| Compound | Method | Remark | Result |
|---|---|---|---|
| amorphous silicon boron oxynitride (B/(Si+B) = 0.36, N/(N+O) = 0.15) | DFT-r2SCAN | a learned potential made the glass | static dielectric constant ε_0 4.06 |
| amorphous Co61Fe18B13Ta8 | DFT-r2SCAN | a learned potential made the glass | density 9.410 g/cc; average number of nearest neighbors per atom 12.3; mean bond distance 2.497 Å; E_form 0.0320 eV atom⁻¹ |
| a-Se₀.₄₇₆S₀.₂₀₄Ge₀.₁₉Ga₀.₁₃ | r2SCAN+D3 | a learned potential made the glass | E_form -0.311 eV atom⁻¹ |
| a-Si₀.₄Mg₀.₃₆Al₀.₂₄O₁.₅₂ | r2SCAN with HSE06's shift | a learned potential made the glass | theoretical Tauc band gap 5.80 eV; RI at 633 nm 1.586 |
| a-Se-Ge (30 at.% Ge, balance Se) | DFT-r2SCAN | a learned potential made the glass | static dielectric constant ε_0 7.64 |
| Fe₀.₈P₀.₁₄C₀.₀₆ metallic glass | DFT-r2SCAN | a learned potential made the glass | density 7.142 g/cc; average number of nearest neighbors per atom 12.0; mean bond distance 2.543 Å; E_form 0.0139 eV atom⁻¹ |
| a-La₀.₉₅Hf₀.₀₅O₁.₅₂ | r2SCAN+rVV10 | a learned potential made the glass | density 6.369 g/cc; modulus of elasticity in tension 74.4 GPa; average cation coordination number 6.33; mean bond distance 2.436 Å; E_form -3.65 eV atom⁻¹ |
| a-H₀.₄₄C₀.₃Si₀.₁₆O₀.₁ (2.336 g/cc) | r2SCAN with HSE06's shift | a learned potential made the glass; this method failed a lab check: refractive index | RI at 633 nm 2.007 |
| a-Se₀.₄₁S₀.₃₃Ge₀.₂₆ | DFT-r2SCAN | a learned potential made the glass | static dielectric constant ε_0 6.82 |
| amorphous Ge25As9Te66 | r2SCAN+D3 | a learned potential made the glass | E_form 0.0696 eV atom⁻¹ |
| amorphous Ti81Bi19 oxide | r2SCAN+rVV10 | a learned potential made the glass | density 5.085 g/cc; modulus of elasticity in tension 116 GPa; average cation coordination number 5.77; mean bond distance 2.022 Å; E_form -3.00 eV atom⁻¹ |
| a-Te₀.₃₃Se₀.₂₇Ge₀.₂₅Ga₀.₁₅ | r2SCAN with HSE06's shift | a learned potential made the glass; this method failed a lab check: Tauc gap, between like materials | theoretical Tauc band gap 0.843 eV |
| amorphous Al50Y30Si20 oxide | DFT-r2SCAN | a learned potential made the glass | static dielectric constant ε_0 10.1 |
| amorphous Zn70In20Mg10 oxide | r2SCAN+rVV10 | a learned potential made the glass | density 5.665 g/cc; modulus of elasticity in tension 97.0 GPa; average cation coordination number 4.38; mean bond distance 2.023 Å; E_form -1.70 eV atom⁻¹ |
| amorphous Hf0.79Lu0.21O1.895 | DFT-r2SCAN | a learned potential made the glass | static dielectric constant ε_0 17.6 |
| amorphous Ta50Te50 oxide | DFT-r2SCAN | a learned potential made the glass | static dielectric constant ε_0 21.0 |
| a-Te₀.₃₆Se₀.₃₄Ge₀.₃ | r2SCAN with HSE06's shift | a learned potential made the glass | RI at 1550 nm 3.359 |
| a-Se₀.₅Te₀.₂₅Ge₀.₁₆Sb₀.₀₉ | r2SCAN+rVV10 | a learned potential made the glass | density 4.814 g/cc; modulus of elasticity in tension 15.2 GPa; average number of nearest neighbors per atom 2.44; mean bond distance 2.524 Å; E_form -0.0994 eV atom⁻¹ |
| a-La₀.₅₉Ta₀.₃₁Zr₀.₀₅Te₀.₀₅O₁.₈₆ | r2SCAN+rVV10 | a learned potential made the glass | density 6.824 g/cc; modulus of elasticity in tension 87.1 GPa; average cation coordination number 6.59; mean bond distance 2.321 Å; E_form -3.43 eV atom⁻¹ |
| a-Mg₀.₅Al₀.₃₁Si₀.₁₉O₁.₃₄ | a learned potential | - | density 2.803 g/cc; total atomic number density 83.55 atoms/nm³; average cation coordination number 4.493 |
| a-Hf₀.₅₅Ta₀.₄₅O₂.₂₃ | r2SCAN+rVV10 | a learned potential made the glass | density 8.647 g/cc; modulus of elasticity in tension 119 GPa; average cation coordination number 6.16; mean bond distance 2.049 Å; E_form -3.38 eV atom⁻¹ |
| a-Si₀.₇₆P₀.₂₄O₂.₁₂ | r2SCAN+rVV10 | a learned potential made the glass | density 2.350 g/cc; modulus of elasticity in tension 65.1 GPa; average cation coordination number 4.04; mean bond distance 1.603 Å; E_form -2.78 eV atom⁻¹ |
| amorphous Sb28Si10Se57S5 | r2SCAN with HSE06's shift | a learned potential made the glass; this method failed a lab check: Tauc gap, between like materials | theoretical Tauc band gap 1.74 eV |
| a-Si₀.₅₂La₀.₄Ti₀.₀₈O₁.₈ | r2SCAN+rVV10 | a learned potential made the glass | density 4.350 g/cc; modulus of elasticity in tension 76.3 GPa; average cation coordination number 5.44; mean bond distance 2.133 Å; E_form -3.35 eV atom⁻¹ |